Computed values

harmonic transition-state theory on r²SCAN+rVV10//rev-vdW-DF2 predicts that breakdown of Al(CH3)3* into Al(CH3)2* and CH3* on an Mo(321) surface carrying a preadsorbed Al layer of 5.4 atoms per nm² (1.11 nm² cell) (remark: the same calculation in rev-vdW-DF2 missed its lab check on clean surfaces' barriers; the barrier may be too low, as DFT didn't follow the whole path; may be too fast, as any rise to the separated fragments isn't counted) has a log₁₀ of the surface reaction probability per collision from the gas phase at 300 °C of 0.0.
harmonic transition-state theory on optB88-vdW//rev-vdW-DF2 predicts that the step HCHO* → HCO* + H* on COD-precovered Ru(0001) (1.3 COD/nm²) (1.59 nm² cell, cod: 1,5-cyclooctadiene) (remark: the same calculation in rev-vdW-DF2 missed its lab check on clean surfaces' barriers; any barrier to entering the layer is left out) has a log10 of the probability of reaction per impinging gas molecule at 300 °C, provided the layer does not block it of 0.0.